Mo4SeTe7 (Pm) by r²SCAN+rVV10 → hole effective mass mh* harmonically averaged over directions 1.590 m₀
tetragonal scheelite BVO, (001) in-plane biaxial strain of -0.8% by GGA-PBEsol → hole effective mass mh* harmonically averaged over directions 1.190 m₀, strain-induced change in total energy 1.135 meV/atom, mean in-plane normal stress in the tension-positive convention -1.823 GPa
C12H10Cl2CdN2O4 (P-1) by LDA (remark: doubtful) → hole effective mass mh* harmonically averaged over directions 1.749 m₀
C2H8IN (C2/m) by mTASK (remark: doubtful) → hole effective mass mh* harmonically averaged over directions 2.186 m₀
C6H10Cl4N4Pt (P-1), under 1 GPa by HISS (remark: doubtful) → hole effective mass mh* harmonically averaged over directions 3.762 m₀
Sc3Ga2N5 (I-4m2) by SCAN+rVV10 → hole effective mass mh* harmonically averaged over directions 1.070 m₀
lithium potassium tungstate (I-4) by GGA-PBEsol (remark: doubtful) → hole effective mass mh* harmonically averaged over directions 5.528 m₀
Rb2Na3Br5 (C2/m), -1% uniaxial deformation along [001] by r²SCAN → hole effective mass mh* harmonically averaged over directions 1.387 m₀, strain-induced change in total energy 0.258 meV/atom, uniaxial stress (+ tensile, − compressive) -0.230 GPa
cesium orthotitanate (C2/m) by GGA-PBEsol (remark: doubtful) → hole effective mass mh* harmonically averaged over directions 5.059 m₀
NaCuMnSe2 (Cm), (001) in-plane biaxial strain of -1.6% by r²SCAN (remark: doubtful) → hole effective mass mh* harmonically averaged over directions 0.435 m₀
disodium cyanamide (C2/m), (001) in-plane biaxial strain of -1% by TASK (remark: doubtful) → hole effective mass mh* harmonically averaged over directions 2.345 m₀
Ca2Nb2O7 (C2/m), -1% biaxial strain in the (001) plane by r²SCAN (remark: doubtful) → hole effective mass mh* harmonically averaged over directions 1.891 m₀